[r2SCAN+rVV10] Ru(0001)/NbO(110) (niobium monoxide type) interface: interfacial cleavage energy = 3.63 J/m2, work of adhesion (capped at twice the metal surface energy) = 3.63 J/m2, equilibrium contact angle = 83 deg, interfacial separation = 1.93 Å
[r2SCAN+rVV10] tetragonal CaO2(001)/anti-PbCl2-type Cs2S(100) interface: work of separation (WoS) = 0.36 J/m2, closest atomic contact across the interface = 2.80 Å, interface dipole barrier = 1.93 eV
[r2SCAN with hybrid band edges] a-BNbO4 deposited on Si (remark: a learned potential made the glass; this method failed its lab check): conduction band offset (BNbO4 relative to Si) = 0.544 eV, valence band offset (hole barrier) = 4.355 eV
[r2SCAN+rVV10] tetragonal Ti5Te4(110)/triclinic HfZrO4(001) [baddeleyite (001)] interface (remark: this method failed a lab check: work of separation): work of separation (WoS) = 1.08 J/m2